H-passivated Ge(111) slab, one H per top Ge atom, with 2.4 HCl per square nanometre adsorbed on it, 1.25 nm^2 surface supercell by r2SCAN+rVV10 (remark: a rebuilt layer, which a real surface needn't reach; from a provisional projection) => ⟨ICOHP⟩ of H–Ge bonds, added H bound to 1 Ge -5.99 eV, mean ICOBI per H–Ge bond, added H with 1 Ge neighbors 0.94